First-principles data

- monoclinic SrCa2YSe4 (P2/m): MS-B86bl density of states within about 0.4 eV of the Fermi energy 0.269 states/eV per atom
- V4SiSb2 (I4/mcm), (101) surface, 10.5 Å film: r2SCAN density of states within about 0.2 eV of the Fermi energy 0.817 states/eV per atom
- rhombohedral InGa5Al2As8 (R3m), point defect Pb_Al (site 1 of 2), 1/6 substitution: HSE06 theoretical energy gap between occupied and unoccupied states 0.000 eV, highest spin magnetic moment among all atomic sites 0.104 μ_B
- triclinic Sr3In7Ga4 (P-1): r2SCAN density of states within about 0.4 eV of the Fermi energy 0.323 states/eV per atom
- orthorhombic In6P2As3Sb (Pmm2), point defect V_In^0 (site 4 of 4), cell size N_atoms = 24: PBEsol+D3(BJ) theoretical energy gap between occupied and unoccupied states 0.000 eV
- orthorhombic FeZn2(0 0 1) (Cmcm), film thickness 10.5 Å: PBEsol (remark: doubtful) spin polarisation near the Fermi level -35.09 %
- RuRhAl12 (Amm2), neutral N interstitial, 28-atom cell: vdW-DF-C09 density of states within about 0.4 eV of the Fermi energy 0.287 states/eV per atom
- tetragonal AuAg8(1 0 0) (I4/mmm), film thickness 12.9 Å: HSE06 work function 4.05 eV
- tetragonal Ti2RuNiSb2(1 1 0) (I-42d), film thickness 6.3 Å: TASK electron affinity (EA) 3.61 eV
- Ti6PtTe2 (P-62m), (10-10) surface, 18.7 Å film: HISS density of states within about 0.2 eV of the Fermi energy 0.482 states/eV per atom
- tetragonal Hf2TiO6 (P42/mnm), point defect Sb_Ti, 1/4 substitution: rev-vdW-DF2 theoretical largest energy gap near the Fermi level 2.264 eV, theoretical energy gap between occupied and unoccupied states 0.000 eV
- AlSiO3, film, in (10-10) orientation,, film thickness ~8 Å, plane indexed on the ordered lattice, Se replacing the outermost O atoms: r2SCAN ionization energy 5.19 eV
- orthorhombic Ta5B2Ge (Fmmm): rMS-RPBEl density of states within about 0.4 eV of the Fermi energy 0.332 states/eV per atom
- cubic FeSeS (P213): r2SCAN theoretical largest energy gap near the Fermi level 0.649 eV, theoretical energy gap between occupied and unoccupied states 0.649 eV
- Ga3Al3N2P4 (Pm), Ge substituting for Ga (next to 3 N), 1 in 6: r2SCAN lattice parameter along the a axis 6.247 Å, unit cell dimension b 3.674 Å, lattice parameter c 8.813 Å, doped-site bond distance d_avg, averaged over the 3 nearest neighbours 2.150 Å, relative change in volume per atom 1.004 %
- MnAl2Ge, film, in (001) orientation,, film thickness ~8 Å, plane indexed on the ordered lattice, Ga replacing the outermost Al atoms: BEEF-vdW work function 4.52 eV
- orthorhombic scandium digermanide (ScGe2) (Cmcm), (0 0 1)-oriented surface, film thickness 7.6 Å: r2SCAN+SOC (remark: doubtful: it includes the strain energy of another functional's geometry) surface energy σ 1.15 J m-2
- tetragonal RuPt6Pd (P4/mmm), point defect V_Pt^0 (next to 2 Pd, 8 Pt and 2 Ru), 32-site supercell, all Δμ = 0 relative to the elemental phases: r2SCAN ΔE_f 1.07 eV
- CaNb2O6 (C2/m), (010) surface, 7.6 Å film: r2SCAN+D3(BJ)-ATM electron affinity (EA) 2.77 eV
- orthorhombic CoNi5PdSb (I212121): PET-OMat-S (machine-learned potential) K_0 170 GPa
- hexagonal GaAlTe2 (P-6m2), point defect Si_Ga, 1/8 substitution: MACE-MPA-0+D3(BJ) (machine-learned potential) energy of substitution 0.90 eV
- BeZnSn2As4 (I-42m), (100) surface, 14.4 Å film: r2SCAN (remark: doubtful: the gap is so narrow that the bands may be crossed or inverted) theoretical electronic band gap 0.06 eV
- tetragonal germanium(IV) sulfide (GeS2) (I-42d): MS2 theoretical largest energy gap near the Fermi level 3.095 eV, theoretical energy gap between occupied and unoccupied states 3.095 eV; vs experiment: GeS2 (amorphous): optical gap 3.2 eV (298 K, approximate)
- hexagonal Hf3ZrIn3 (P63/m): rev-vdW-DF2 density of states within about 0.4 eV of the Fermi energy 0.710 states/eV per atom
- Ba2AuSb (P4/mmm), Sr substituting for Ba, 12.5% Sr: HSE06 density of states within about 0.4 eV of the Fermi energy 0.293 states/eV per atom
- hexagonal In2SeS (P63mc), 2D slab, 4-layer-thick film: HISS theoretical electronic band gap 2.02 eV
- tetragonal MgSc4Al5(1 0 1) (P4/mmm), film thickness 9.3 Å: LDA work function 3.73 eV
- rhombohedral Co2PtNiAl4 (R-3m), point defect Al_Pt^0, 32-site supercell, all Δμ = 0 relative to the elemental phases: PET-OMat-S (machine-learned potential) ΔE_f 2.33 eV
- trigonal MnCo3Al2 (P-3m1): r2SCAN lattice parameter along the a axis 4.009 Å, lattice parameter c 9.839 Å
- orthorhombic Fe5As(0 1 0) (Cmmm), film thickness 5.9 Å: BEEF-vdW density of states within about 0.2 eV of the Fermi energy 1.127 states/eV per atom, spin polarisation near the Fermi level -40.62 %, highest spin magnetic moment among all atomic sites 2.658 μ_B
- tetragonal NaAlSi(1 0 0) (P4/nmm), film thickness 8.2 Å: r2SCAN+D3(BJ) electron affinity (EA) 3.19 eV
- orthorhombic Hf4FeCu3 (Pmmm): PBEsol density of states within about 0.4 eV of the Fermi energy 0.861 states/eV per atom